First-principles data

| Crystal | Case | Theory | Remark | Result |
|---|---|---|---|---|
| interstitial-type O defect near the boundary of non-crystalline HfO2 on non-crystalline In3GaZn2O8 | 1.8 Å into the amorphous In3GaZn2O8 from interface 1, bonded to 1 Hf + 1 In + 1 O at charge +2, bonded to 2 Hf + 1 Zn at charge -2 | HSE06 | one site in one model; a metastable level; its depth differs with its charge; this method missed its lab check; includes rebonding | Franck–Condon (vertical) transition level from charge -1 to -2, above Ev of a-In3GaZn2O8 2.81 eV; Franck-Condon relaxation energy in charge state -2 after the vertical transition from -1 1.58 eV; ΔQ (-1/-2) 14.8 amu^½ Å |
| oxygen vacancy near the a-Al2O3/a-In3GaZn2O8 interface | 0.1 Å into the amorphous In3GaZn2O8 from interface 1, at a site bonded to 1 Al + 1 Ga + 1 In | HSE06 | one site in one model; one charge is only metastable; a lower structure may be missing; this method missed its lab check; includes rebonding | Franck–Condon (vertical) transition level from charge +1 to +2, above Ev of a-In3GaZn2O8 1.15 eV; Franck-Condon relaxation energy in charge state +2 after the vertical transition from +1 2.49 eV; ΔQ (+2/+1) 18.9 amu^½ Å |